{"compound": "Zn_i in amorphous Ru72B28", "system": "largest-void insertion with ionic relaxation, mean of the per-site values", "method": "RPBE on r2SCAN geometries", "remark": "the same calculation in r2SCAN missed its lab check; a learned potential made the glass; some hops end in hardly any well; single hops understate the barrier to diffusion", "barrier of the easiest single hop [eV]": 1.36}
{"compound": "Zr_i in amorphous Hf41Si11N48", "system": "largest-void insertion with ionic relaxation, mean of the per-site values", "method": "r2SCAN", "remark": "this method missed its lab check; a learned potential made the glass; some hops end in hardly any well; single hops understate the barrier to diffusion", "barrier of the easiest single hop [eV]": 1.33, "solution energy at the easiest hop's saddle (against bulk Zr) [eV]": 1.38}
{"compound": "Zr_i in amorphous Ti35Al15N50", "system": "largest-void insertion with ionic relaxation, mean of the per-site values", "method": "r2SCAN", "remark": "this method missed its lab check; a learned potential made the glass; the glass settled further at some sites; single hops understate the barrier to diffusion", "barrier of the easiest single hop [eV]": 2.00}
{"compound": "B_i in amorphous Ru70Ta30", "system": "largest-void insertion with ionic relaxation, mean of the per-site values", "method": "RPBE on r2SCAN geometries", "remark": "the same calculation in r2SCAN missed its lab check; a learned potential made the glass; single hops understate the barrier to diffusion", "barrier of the easiest single hop [eV]": 1.01}
{"compound": "Ta_i in amorphous Ti35Al15N50", "system": "largest-void insertion with ionic relaxation, mean of the per-site values", "method": "RPBE on r2SCAN geometries", "remark": "the same calculation in r2SCAN missed its lab check; a learned potential made the glass; single hops understate the barrier to diffusion", "barrier of the easiest single hop [eV]": 1.97, "solution energy at the easiest hop's saddle (against bulk Ta) [eV]": 2.41}
{"compound": "an extra Na atom in amorphous Ru72B28", "system": "relaxed from the largest voids, mean over sites", "method": "RPBE on r2SCAN geometries", "remark": "the same calculation in r2SCAN missed its lab check; a learned potential made the glass; other atoms move most in some hops; single hops understate the barrier to diffusion", "barrier of the easiest single hop [eV]": 1.62}
{"compound": "K_i in amorphous Ru50Ti50", "system": "largest-void insertion with ionic relaxation, mean of the per-site values", "method": "r2SCAN", "remark": "this method missed its lab check; a learned potential made the glass; the glass settled further at some sites; single hops understate the barrier to diffusion", "barrier of the easiest single hop [eV]": 1.04}
{"compound": "Ga_i in amorphous Ta4N5", "system": "largest-void insertion with ionic relaxation, mean of the per-site values", "method": "RPBE on r2SCAN geometries", "remark": "the same calculation in r2SCAN missed its lab check; a learned potential made the glass; some hops end in hardly any well; other atoms move most in some hops; some hops don't start from their lowest state; single hops understate the barrier to diffusion", "barrier of the easiest single hop [eV]": 1.05}
{"compound": "Hf_i in amorphous TaB2", "system": "largest-void insertion with ionic relaxation, mean of the per-site values", "method": "PBEsol on r2SCAN geometries", "remark": "the same calculation in r2SCAN missed its lab check; a learned potential made the glass; other atoms move most in some hops; some hops don't start from their lowest state; the glass settled further at some sites; single hops understate the barrier to diffusion", "barrier of the easiest single hop [eV]": 3.15, "solution energy at the easiest hop's saddle (against bulk Hf) [eV]": 2.49}